Task: estimate the r2SCAN+U result for TaCeRa₂O₆ (space group C2/m).
Answer: saturation magnetization 0.070 T

Q: What does DFT-r2SCAN give for CsPa2O6 (space group Fd-3m)?
A: The saturation magnetization is 0.063 T and the spin polarization at the Fermi level is -85 %.

Q: What does DFT-r2SCAN give for Au₂Pd₈Fe (space group C2/m)?
A: The saturation magnetization is 0.40 T and the spin polarization at the Fermi level is -65 %.

Q: What does r2SCAN+U give for Pu₃PdK₄O₁₂ (space group Im3̄m)?
A: The saturation magnetization is 0.31 T.

Q: What does r2SCAN+U give for MoKFr₂F₆ (space group Fm3̄m)?
A: The saturation magnetization is 0.17 T.

Q: What does r2SCAN+rVV10 give for Na2AmSe3 (space group C2/m)?
A: The saturation magnetization is 0.38 T and the spin polarization at the Fermi level is 100 %.

Task: estimate the DFT-r2SCAN result for RuMnSrGe₂ (space group I4̄m2).
Answer: saturation magnetization 0.35 T and spin polarization at the Fermi level -25 %

Q: What does DFT-r2SCAN give for Fe₄YB₂ (space group Cmmm)?
A: The saturation magnetization is 1.19 T and the spin polarization at the Fermi level is -29 %.

Task: estimate the DFT-r2SCAN result for CuCa₂F₆ (space group Cmce).
Answer: saturation magnetization 0.10 T

Q: What does DFT-r2SCAN give for InScLu (space group P6₃/mmc)?
A: The saturation magnetization is 0.12 T and the spin polarization at the Fermi level is 65 %.

Task: estimate the DFT-r2SCAN result for IrNi₂ (space group P3̄m1).
Answer: saturation magnetization 0.69 T and spin polarization at the Fermi level -46 %

Q: What does DFT-r2SCAN give for Ti₃ZnSr₄O₁₂ (space group Im3̄m)?
A: The saturation magnetization is 0.096 T and the spin polarization at the Fermi level is -82 %.